Calculated properties

Calculations on a Zn atom (neighbours O at 1.95, 2.10, 2.15, 2.16 and 2.19 Å; nearest metal Zn at 2.67 Å; 4.4 Å from the defect) at interstitial H (charge 0; as H on metal; nearest metals Zn at 1.7 Å, Zn at 1.7 Å, Zn at 3.3 Å, Ga at 3.4 Å and In at 3.5 Å) in amorphous multicomponent oxide with In, Ga and Zn cations in a mole ratio of 1:1:4 with r2SCAN (remark: a learned potential made the glass; the structure isn't a minimum in HSE06; this form is never the stable one in HSE06) yield a s-projected atomic spin population (PAW sphere) of -0.003 electrons, a p component of the local spin magnetization in the PAW sphere of -0.002 electrons and a d component of the site-projected spin magnetisation (PAW sphere) of 0.009 electrons. Calculations on an O atom (neighbours Ga at 1.86 Å (which has 4 O), In at 2.13 Å (4 O), In at 2.24 Å (6 O); 2.14 Å from the defect) at an O vacancy holding one H (charge 0; as H on metal; the missing O was bonded to 1 In, 1 Ga and 2 Zn; nearest metals Ga at 1.6 Å, Zn at 1.9 Å, In at 2.6 Å, Zn at 2.6 Å and Zn at 3.6 Å) in amorphous multicomponent oxide with In, Ga and Zn cations in a mole ratio of 1:3:2 with r2SCAN (remark: a learned potential made the glass; it may ionize in a larger cell; this form is never the stable one in HSE06) yield a s-projected atomic spin population (PAW sphere) of 0.007 electrons and a p component of the local spin magnetization in the PAW sphere of 0.089 electrons. With r2SCAN, we obtain for an O atom (neighbours Ga at 1.89 Å (which has 3 O), In at 2.21 Å (5 O), In at 2.29 Å (6 O), In at 2.37 Å (6 O); 2.66 Å from the defect) at an O vacancy (charge +1; the missing O was bonded to 3 In and 1 Ga; nearest metals Ga at 1.9 Å, In at 2.1 Å, In at 2.4 Å, In at 2.5 Å and In at 3.7 Å) in amorphous In-Ga-O with In:Ga = 3:1 (remark: a learned potential made the glass; this form is never the stable one in HSE06) a s-projected atomic spin population (PAW sphere) of 0.006 electrons and a p component of the local spin magnetization in the PAW sphere of 0.055 electrons. With r2SCAN, we obtain for an O atom (neighbours Ga at 1.80 Å (which has 3 O), Zn at 1.89 Å (4 O), Zn at 1.96 Å (4 O); 2.88 Å from the defect) at an O vacancy holding one H (charge 0; as H on metal; the missing O was bonded to 1 Ga and 3 Zn; nearest metals Ga at 1.6 Å, Zn at 1.8 Å, Zn at 2.2 Å, Zn at 3.7 Å and Zn at 3.8 Å) in a-InGaZnO4 at a low density of 4.75 g/cm³ (remark: a learned potential made the glass; this form is never the stable one in HSE06) a s-projected atomic spin population (PAW sphere) of 0.007 electrons and a p component of the local spin magnetization in the PAW sphere of 0.080 electrons. With LAK on r2SCAN geometries, we obtain for an O atom (neighbours Ga at 1.81 Å (which has 3 O), In at 2.09 Å (6 O), In at 2.20 Å (6 O); 3.06 Å from the defect) at an O vacancy (charge +1; the missing O was bonded to 1 In and 2 Ga; nearest metals Ga at 1.6 Å, Ga at 1.7 Å, In at 2.6 Å, Ga at 3.3 Å and In at 3.7 Å) in amorphous In-Ga-O with In:Ga = 1:5 (remark: a learned potential made the glass; this form is never the stable one in HSE06) a s-projected atomic spin population (PAW sphere) of 0.003 electrons and a p component of the local spin magnetization in the PAW sphere of 0.047 electrons. With r2SCAN, we obtain for an In atom (neighbours O at 2.08, 2.14, 2.19, 2.21, 2.31 and 2.41 Å; nearest metal Zn at 2.99 Å; 4.99 Å from the defect) at an O vacancy (charge +1; the missing O was bonded to 2 In, 1 Ga and 1 Zn; nearest metals In at 1.9 Å, Zn at 2.2 Å, Ga at 2.3 Å, In at 2.8 Å and Zn at 3.7 Å) in amorphous multicomponent oxide with In, Ga and Zn cations in a mole ratio of 2:1:3 (remark: a learned potential made the glass; this form is never the stable one in HSE06) a s-projected atomic spin population (PAW sphere) of 0.005 electrons, a p component of the local spin magnetization in the PAW sphere of 0.003 electrons and a d component of the site-projected spin magnetisation (PAW sphere) of 0.001 electrons. Calculations on an O atom (neighbours Ga at 1.84 Å (which has 3 O), Ga at 1.85 Å (4 O), Zn at 2.05 Å (5 O); 3.24 Å from the defect) at an O vacancy (charge +1; the missing O was bonded to 2 Ga and 1 Zn; nearest metals Ga at 1.8 Å, Zn at 2.0 Å, Ga at 2.7 Å, Ga at 3.2 Å and Ga at 3.7 Å) in amorphous Ga-Zn oxide (Ga:Zn = 5:1) with r2SCAN (remark: a learned potential made the glass; this form is never the stable one in HSE06) yield a s-projected atomic spin population (PAW sphere) of 0.004 electrons and a p component of the local spin magnetization in the PAW sphere of 0.043 electrons. With HSE06 on r2SCAN geometries, we obtain for an In atom (neighbours O at 2.07, 2.10, 2.14 and 2.14 Å; nearest metal Zn at 3.01 Å; 2.26 Å from the defect) at an O vacancy (charge +1; the missing O was bonded to 3 In and 1 Zn; nearest metals Zn at 1.8 Å, In at 2.3 Å, In at 2.5 Å, In at 2.8 Å and In at 2.9 Å) in amorphous multicomponent oxide with In, Ga and Zn cations in a mole ratio of 5:1:6 (remark: a learned potential made the glass; it may ionize in a larger cell; this form is never the stable one in HSE06) a s-projected atomic spin population (PAW sphere) of 0.048 electrons, a p component of the local spin magnetization in the PAW sphere of 0.036 electrons and a d component of the site-projected spin magnetisation (PAW sphere) of 0.013 electrons. With LAK on r2SCAN geometries, we obtain for an In atom (neighbours O at 2.14, 2.15, 2.27 and 2.30 Å; nearest metal Zn at 3.29 Å; 2.18 Å from the defect) with the most spin in its sphere at an O vacancy (charge +1; the missing O was bonded to 1 In and 3 Zn; nearest metals In at 2.2 Å, Zn at 2.2 Å, Zn at 2.3 Å, Zn at 2.5 Å and Zn at 3.7 Å) in amorphous In-Ga-Zn oxide (In:Ga:Zn = 2:1:2) (remark: a learned potential made the glass; it may ionize in a larger cell; this form is never the stable one in HSE06) a s-projected atomic spin population (PAW sphere) of 0.163 electrons, a p component of the local spin magnetization in the PAW sphere of 0.074 electrons and a d component of the site-projected spin magnetisation (PAW sphere) of -0.003 electrons. With r2SCAN, we obtain for an O atom (neighbours Ga at 1.94 Å (which has 6 O), Zn at 1.99 Å (5 O), In at 2.05 Å (3 O), Zn at 2.33 Å (5 O); 3.69 Å from the defect) at an O vacancy (charge +1; the missing O was bonded to 1 In, 2 Ga and 1 Zn; nearest metals In at 1.8 Å, Ga at 2.1 Å, Zn at 2.1 Å, Ga at 2.2 Å and In at 3.8 Å) in amorphous multicomponent oxide with In, Ga and Zn cations in a mole ratio of 3:1:2 (remark: a learned potential made the glass; it may ionize in a larger cell; this form is never the stable one in HSE06) a s-projected atomic spin population (PAW sphere) of 0.003 electrons and a p component of the local spin magnetization in the PAW sphere of 0.033 electrons. Calculations on an O atom (neighbours Ga at 1.86 Å (which has 4 O), Zn at 2.14 Å (5 O), In at 2.24 Å (5 O), In at 2.27 Å (5 O); 3.03 Å from the defect) at an O vacancy (charge +1; the missing O was bonded to 3 In; nearest metals In at 1.8 Å, In at 2.3 Å, In at 2.7 Å, In at 3.8 Å and In at 3.9 Å) in amorphous multicomponent oxide with In, Ga and Zn cations in a mole ratio of 4:1:1 with HSE06 on r2SCAN geometries (remark: a learned potential made the glass; it may ionize in a larger cell; this form is never the stable one in HSE06) yield a s-projected atomic spin population (PAW sphere) of 0.010 electrons and a p component of the local spin magnetization in the PAW sphere of 0.057 electrons. With HSE06 on r2SCAN geometries, we obtain for a Ga atom (neighbours O at 1.82, 1.83 and 1.89 Å; nearest metal Ga at 2.89 Å; 1.87 Å from the defect) at an O vacancy (charge +1; the missing O was bonded to 3 Ga; nearest metals Ga at 1.7 Å, Ga at 1.9 Å, Ga at 2.6 Å, Zn at 3.4 Å and Ga at 3.4 Å) in amorphous multicomponent oxide with In, Ga and Zn cations in a mole ratio of 1:4:1 (remark: a learned potential made the glass; this form is never the stable one in HSE06) a s-projected atomic spin population (PAW sphere) of 0.031 electrons, a p component of the local spin magnetization in the PAW sphere of 0.057 electrons and a d component of the site-projected spin magnetisation (PAW sphere) of 0.015 electrons.